Computed values

compound & space group & system & method & result \\
\hline
orthorhombic Ir7Ni2Fe2Mn & Cmm2 & - & PET-OMat-S (machine-learned potential) & softest optical mode frequency at q = 0 (negative if unstable) 78.43 cm^-1 \\
tetragonal InCs3F6 & I4/mmm & using the Cs3TlF6 cell parameters & HSE06+BSE & binding energy Eb of the lowest-energy direct exciton 1.878 eV; lowest bright exciton energy 5.605 eV; E_onset (α = 10 μm⁻¹) 5.441 eV; 589 nm reflectivity 4.563 %; RI at 589 nm 1.543 \\
orthorhombic HMnOI & Pmc2_1 & (010) biaxial strain, ε = -2% & CHGNet 0.3.0 (machine-learned potential) & mean atomic volume 18.0 Å3/atom \\
orthorhombic CsPo & Pbam & - & optB88-vdW & hole effective mass (harmonic mean over directions) 0.591 m0 \\